RuCu3Al5 (I-4m2), uniaxial strain ε = +2.4% along [100]
functional: r²SCAN
unit-cell parameter c: 17.51 Å
D_calc: 5.051 g/cm3
mean nearest-neighbour distance: 2.429 Å
shortest Al–neighbor distance in the first coordination shell: 2.404 Å
longest Al–X distance (X = first-shell neighbor): 3.036 Å
average strain perpendicular to the loading direction: -0.686 %

La2CoGa8 (P4/mmm), uniaxial strain ε = -1% along [100]
functional: r²SCAN
unit-cell parameter c: 11.51 Å
D_calc: 6.903 g/cm3
mean nearest-neighbour distance: 2.801 Å
shortest La–neighbor distance in the first coordination shell: 3.058 Å
longest La–X distance (X = first-shell neighbor): 3.471 Å
average strain perpendicular to the loading direction: 0.198 %

Pt5Ag (P4/mmm), -0.8% biaxial strain in the (100) plane
functional: r²SCAN
unit-cell parameter c: 11.99 Å
D_calc: 19.38 g/cm3
mean nearest-neighbour distance: 2.758 Å
shortest Pt–neighbor distance in the first coordination shell: 2.758 Å
longest Pt–X distance (X = first-shell neighbor): 2.870 Å
strain perpendicular to the (100) plane: 0.921 %

zinc tantalate (P42/mnm), +1.5% (100) biaxial strain
functional: r²SCAN
unit-cell parameter c: 9.347 Å
D_calc: 8.283 g/cm3
mean nearest-neighbour distance: 2.004 Å
shortest O–neighbor distance in the first coordination shell: 1.987 Å
longest O–X distance (X = first-shell neighbor): 2.155 Å
strain perpendicular to the (100) plane: -1.819 %